DFT results

When the exchange reaction HfH(CH$_{3}$O)$_{3}$(g) + SiH$_{4}$(g) → HfH$_{2}$(CH$_{3}$O)$_{2}$(g) + SiH$_{3}$OCH$_{3}$(g) is calculated with ωB97X-D3(BJ), the S(TS) − S(separated reactants) at 298 K and 1 bar on the singlet spin surface is -149.2 J/(mol K) and the ΔZPE‡ (singlet, relative to separated reactants) is 10.3 kJ/mol.
We ran ωB97X-D3(BJ) on the gas-phase oxidative addition Rh(hfac)(CO)2 + SiH2Cl2 → RhH(SiHCl2)(hfac)(CO)2 (hfac: hexafluoroacetylacetonate) and found that its S(TS) − S(separated reactants) at 298 K and 1 bar on the singlet spin surface is -172.9 J/(mol K) and its ΔZPE‡ (singlet, relative to separated reactants) is 0.8 kJ/mol.
When the oxidative addition PtCl2(CO)2(g) + GeH4(g) → PtH(GeH3)Cl2(CO)2(g) is calculated with ωB97X-D3(BJ), the S(TS) − S(separated reactants) at 298 K and 1 bar on the singlet spin surface is -124.0 J/(mol K) and the ΔZPE‡ (singlet, relative to separated reactants) is 0.6 kJ/mol.
We ran ωB97X-D3(BJ) on the gas-phase protolysis MoOCl4 + HBr → MoOBrCl3 + HCl and found that its S(TS) − S(separated reactants) at 298 K and 1 bar on the singlet spin surface is -147.7 J/(mol K) and its ΔZPE‡ (singlet, relative to separated reactants) is -1.3 kJ/mol.
We ran ωB97X-D3(BJ) on the gas-phase protolysis Nb((CH3)3CN)(N(CH3)2)3 + CH3OH → Nb((CH3)3CN)(N(CH3)2)2(CH3O) + HN(CH3)2 and found that its S(TS) − S(separated reactants) at 298 K and 1 bar on the singlet spin surface is -176.7 J/(mol K) and its ΔZPE‡ (singlet, relative to separated reactants) is -0.7 kJ/mol.
When the gas-phase oxidative addition of HCl to RhH(PF$_{3}$)$_{3}$ to form RhH$_{2}$Cl(PF$_{3}$)$_{3}$ is calculated with ωB97X-D3(BJ), the S(TS) − S(separated reactants) at 298 K and 1 bar on the singlet spin surface is -145.5 J/(mol K) and the ΔZPE‡ (singlet, relative to separated reactants) is 0.6 kJ/mol.